Simulation summary

Si(001)/NiSi(001) heterointerface with Bi atoms occupying Si sites, at a coverage of 1.12 × 10¹⁴ atoms cm⁻² by DFT (r2SCAN) (remark: the contact is strongly strained; a lone dopant may differ; an idealized interface; this method failed its lab check) -> E(Si site, bulk NiSi) − E(main interface site) 2.34 eV
I4/mmm WSi2(001) on R-3m AgInO2(01-12) by r²SCAN+rVV10 with HSE06 band edges (remark: this method failed a lab check: a barrier's change between two metals on one substrate) -> electron injection barrier -0.62 eV, hole injection barrier 2.24 eV
a-Ta0.5Y0.5O1.22N0.52/GaN heterojunction by r²SCAN with hybrid band edges (remark: a learned potential made the glass; this method failed a lab check: barrier for electrons) -> electron injection barrier 0.922 eV
TiAl (001) [P4/mmm]/CaTi2O4 (001) [Cmcm] interface by r²SCAN+rVV10 -> interface separation energy 3.01 J m-2, shortest distance across the interface 1.90 Å, work function difference (TiAl minus CaTi2O4) 1.77 eV
GdSi on In2AsP(110) by r²SCAN with HSE06 band edges (remark: this method failed a lab check: a barrier's change between two contacts on one III–V crystal; this method failed a lab check: a barrier's change between two nitrides or other such compounds on Si or Ge; 4f levels left out) -> electron injection barrier -0.24 eV, hole injection barrier 0.99 eV
CaMg2As2 (10-11) [P-3m1]/Bi2O2Te (103) [I4/mmm] interface by r²SCAN+rVV10 -> interface separation energy 1.11 J m-2, shortest distance across the interface 1.94 Å, dipole-induced potential shift at the interface -0.61 eV
PtSTe on ZrSeS by r²SCAN+rVV10 with HSE06 band edges (remark: unreliable, as it has next to no gap; this method failed a lab check: barrier for holes) -> valence band offset of ZrSeS with respect to PtSTe -1.066 eV
LiZn (100) [Fd-3m]/Ag2BaGeS4 (001) [I-42m] interface by r²SCAN+rVV10 (remark: this method failed a lab check: work of separation) -> interface separation energy 0.90 J m-2
PtSi(110) contact on Si0.5Ge0.5(111) with Se at the Ge or Si site of the interface, at a coverage of 1.25 × 10¹⁴ atoms cm⁻² by hybrid DFT (HSE06) (remark: the Fermi level reaches a band edge; an idealized interface; the same calculation in r2SCAN failed its lab check) -> n-type Schottky barrier ΦBn 0.76 eV, hole Schottky barrier height 0.16 eV
Ba2Nb5O9 (001) [P4/mmm]/Si3N4 (10-10) [P6_3/m] interface by r²SCAN+rVV10 (remark: this method failed a lab check: work of separation) -> interface separation energy 2.00 J m-2
CaF2 (110) (fluorite type) with a Hf (0001) overlayer by r²SCAN+rVV10 (remark: this method failed a lab check: a work of adhesion's change between two substrates) -> work of interfacial separation per unit area 0.89 J m-2, work of adhesion (capped at twice the metal surface energy) 0.89 J m-2, contact angle 126 degrees
ScGe2 (010) [Cmcm]/NaCl (100) [Fm-3m] interface by r²SCAN+rVV10 (remark: this method failed a lab check: work of separation) -> interface separation energy 0.92 J m-2
a-Ca0.9Al0.1O0.9N0.1/GaN heterojunction by dielectric-dependent PBE0 (remark: a learned potential made the glass) -> calculated band-gap energy of the gate insulator 3.378 eV
YAlO3 (100) (orthorhombic perovskite type) with a Ni (001) overlayer by r²SCAN+rVV10 -> interfacial distance 1.64 Å
GaN (0001) covered by MgPd by DFT (r2SCAN) -> specific interfacial energy 1.47 J m-2
amorphous Lu0.7Ba0.3O1.35 on 4H-SiC by r²SCAN with hybrid band edges (remark: a learned potential made the glass) -> hole injection barrier 1.847 eV